Within r2SCAN+rVV10//rev-vdW-DF2, MoF5 adsorbed on Si-terminated Mo3Si(110) precovered with 7.4 Cl per nm² (1.35 nm² cell) (remark: the same calculation in rev-vdW-DF2 missed its lab check on clean surfaces; the layer rearranges into a higher form than its reference, and a lower one may exist; it may split as it lands) is found to have an adsorption energy E$_{ads}$ (negative = bound) of -1.55 eV.
MoO$_{2}$F$_{2}$ adsorbed on the Mo(110) surface precovered with 10.7 × 10^14 CO/cm² (surface cell area 1.12 nm²) was studied in r2SCAN+rVV10//rev-vdW-DF2 (remark: the same calculation in rev-vdW-DF2 missed its lab check on clean surfaces), where its adsorption energy E$_{ads}$ (negative = bound) equals -3.19 eV.
Within RPBE//rev-vdW-DF2, H2O2 adsorbed on Ir(111) precovered with 9.7 O per nm² (1.03 nm² cell) (remark: the same calculation in rev-vdW-DF2 missed its lab check on clean surfaces; the layer rearranges into a higher form than its reference, and a lower one may exist; the search may have missed a lower arrangement of the layer) is found to have an adsorption energy E$_{ads}$ (negative = bound) of 0.32 eV and an adsorption energy difference from the bare surface (positive if weaker) of 0.39 eV.
Within r2SCAN+rVV10//rev-vdW-DF2, chd adsorbed on Ru(0001) precovered with 11.8 H per nm² (1.02 nm² cell, chd: 1,3-cyclohexadiene) (remark: the same calculation in rev-vdW-DF2 missed its lab check on clean surfaces) is found to have an adsorption energy E$_{ads}$ (negative = bound) of -2.04 eV and an adsorption energy difference from the bare surface (positive if weaker) of 0.85 eV.
Within r2SCAN+rVV10//rev-vdW-DF2, CH$_{3}$ adsorbed on Si-terminated MnP-structured RhSi(011) (b < a < c) precovered with 8.8 Cl nm⁻² (surface cell area 1.58 nm²) (remark: the same calculation in rev-vdW-DF2 missed its lab check on clean surfaces) is found to have an adsorption energy E$_{ads}$ (negative = bound) of -1.93 eV and an adsorption energy difference from the bare surface (positive if weaker) of 0.66 eV.
HCOOH adsorbed on the Rh(211) surface precovered with 2.8 × 10^14 CH$_{2}$CHCH$_{2}$/cm² (surface cell area 1.07 nm²) was studied in r2SCAN+rVV10//rev-vdW-DF2 (remark: the same calculation in rev-vdW-DF2 missed its lab check on clean surfaces; the slab's lower magnetic state isn't used), where its adsorption energy E$_{ads}$ (negative = bound) equals -0.79 eV and its adsorption energy difference from the bare surface (positive if weaker) equals 0.41 eV.
Within rev-vdW-DF2//r2SCAN+rVV10, EtOH adsorbed on Ge(110), with one H on each top Ge atom (not dissociated, surface concentration 0.74E14 cm-2) (remark: not checked against measurements) is found to have an adsorption energy (negative if bound) of -0.23 eV.
SiH2Cl2 adsorbed on β-Si3N4(0001) with 6.0 Si-H and 6.0 NH per nm² (coverage 0.67 per nm², intact) was studied in rev-vdW-DF2//r2SCAN+rVV10 (remark: not checked against measurements), where its adsorption energy (negative if bound) equals -0.37 eV.